Simulation summary

| compound | space group | system | method | cubic anharmonic force as a percentage of the harmonic force at classical thermal displacements | percent of heat-carrying phonon scattering due to four-phonon processes | percentage of κ_lat carried by phonon coherences |
|---|---|---|---|---|---|---|
| Zr3O | P6322 | at 300 K | r²SCAN | 14 | 3 | 1 |
| Ca2AlCrO5 | No. 46 | temperature: 300 K | r2SCAN+U | 14 | 12 | 13 |
| La2MnCuAs2O2 | No. 115 | temperature: 300 K | r²SCAN | 18 | 10 | 1 |
| Ni2NbBO6 | No. 62 | temperature: 600 K | r2SCAN+U | 19 | 7 | 15 |
| silicon carbide (SiC) | No. 186 | temperature: 600 K | r²SCAN | 14 | 3 | 3 |
| α-platinum dioxide | No. 164 | temperature: 600 K | r2SCAN+rVV10 | 15 | 10 | 0.00 |
| sodium cuprate(III) (NaCuO2) | No. 12 | temperature: 600 K | r²SCAN | 23 | 25 | 5 |
| wurtzite cadmium selenide | - | temperature: 300 K | r2SCAN+rVV10 | 24 | 45 | 1 |
| Zn2PdO4 | No. 74 | temperature: 300 K | r²SCAN | 16 | 6 | 2 |
| melilite-type La2Be2GeO7 | - | temperature: 300 K | r²SCAN | 16 | 4 | 6 |
| Ba4CoNbO8 | Cmmm | at 300 K | r2SCAN+U | 15 | 7 | 8 |
| monoclinic zinc diarsenide | - | temperature: 600 K | r²SCAN | 24 | 13 | 5 |